With revPBE, we obtain for NbP in P6_3/mmc a density of electronic states g(E) within roughly 0.2 eV on either side of the Fermi level of 0.452 states/eV per atom and a ΔE relative to I41md of 56.51 meV/atom.
With PBEsol, we obtain for BaSrRu2O6 in P4/mmm a density of electronic states g(E) within roughly 0.2 eV on either side of the Fermi level of 1.077 states/eV per atom and a largest single-site spin moment (m_max) of 0.000 Bohr magnetons.
Calculations on ScTaC2 in R-3m with PBEsol yield a density of electronic states g(E) within roughly 0.2 eV on either side of the Fermi level of 0.148 states/eV per atom.
With r2SCAN, we obtain for body-centered tetragonal In a density of electronic states g(E) within roughly 0.2 eV on either side of the Fermi level of 0.442 states/eV per atom and a mean Fermi speed of 15.27 10⁵ m/s.
Calculations on Ta4WN5 in P-6m2 with LAK yield a density of electronic states g(E) within roughly 0.2 eV on either side of the Fermi level of 0.219 states/eV per atom.
Calculations on CoPt2NiGe4 in Pm with WC yield a density of electronic states g(E) within roughly 0.2 eV on either side of the Fermi level of 0.383 states/eV per atom.
Calculations on GaAlNAs in R3m with PBEsol yield a density of electronic states g(E) within roughly 0.2 eV on either side of the Fermi level of 0.145 states/eV per atom.
With AM05, we obtain for TiTaN2 in P4/mmm (+2% biaxial strain in the (001) plane) a density of electronic states g(E) within roughly 0.2 eV on either side of the Fermi level of 0.452 states/eV per atom and a mean biaxial stress (tension positive) of 14.29 GPa.
With r2SCAN, we obtain for HfTe2 in P-3m1 (+2.4% uniaxial strain along [0001], other dimensions held) a density of electronic states g(E) within roughly 0.2 eV on either side of the Fermi level of 0.223 states/eV per atom and a mean Fermi speed of 4.718 10⁵ m/s.
Calculations on Mg2Pb in Fm-3m (+1.5% biaxial strain in the (001) plane) with PBEsol (remark: doubtful: the k-mesh, or the interpolation on it, may be too coarse) yield a density of electronic states g(E) within roughly 0.2 eV on either side of the Fermi level of 0.119 states/eV per atom.
Calculations on WVS2Se2 in P-6m2 with r²SCAN+rVV10 yield a density of electronic states g(E) within roughly 0.2 eV on either side of the Fermi level of 0.058 states/eV per atom, a near-EF spin polarization of -42.06 % and a largest single-site spin moment (m_max) of 1.050 Bohr magnetons.
Calculations on V2NiGaN in P4/mmm (on the lattice of Mn2NiGaN) with PBE yield a density of electronic states g(E) within roughly 0.2 eV on either side of the Fermi level of 0.485 states/eV per atom and a largest single-site spin moment (m_max) of 0.000 Bohr magnetons.
Calculations on Re3Mn3Pt2 in P-6m2 with revTPSS (remark: doubtful) yield a density of electronic states g(E) within roughly 0.2 eV on either side of the Fermi level of 0.420 states/eV per atom.
Calculations on Hf2Zr2C3N in R-3m (+1.2% biaxial strain in the (0001) plane) with r2SCAN yield a density of electronic states g(E) within roughly 0.2 eV on either side of the Fermi level of 0.154 states/eV per atom.
Calculations on rock salt LaS with PBE yield a density of electronic states g(E) within roughly 0.2 eV on either side of the Fermi level of 0.497 states/eV per atom, a mean Fermi speed of 8.194 10⁵ m/s, a Voigt–Reuss–Hill shear modulus of 36.68 GPa, a Young's modulus (Voigt–Reuss–Hill average) of 95.87 GPa, an elastic stiffness coefficient c11 of 195.6 GPa and an elastic stiffness coefficient c12 of 26.32 GPa.
Calculations on FeNbS4 in P-6m2 (no spin) with PBE+D3(BJ) yield a density of electronic states g(E) within roughly 0.2 eV on either side of the Fermi level of 0.910 states/eV per atom and an energy difference E − E(FM start) of 118.7 meV per Fe atom.